compound; symmetry; system; method; result
TeO2; Ima2; +3% shear strain between [001] and [100]; CHGNet 0.3.0 (machine-learned potential); "elastic strain energy -0.333 meV/atom; tangential stress -0.064 GPa"
TaW₃Mo₄Ru₄Pt₄; Immm, #71; -4.5% biaxial strain parallel to (001); DFT-PBEsol; "average DOS within approximately ±0.4 eV of the Fermi level 0.680 states/eV per atom; elastic strain energy 106.2 meV/atom; average in-plane normal stress (+ tensile, − compressive) -26.97 GPa"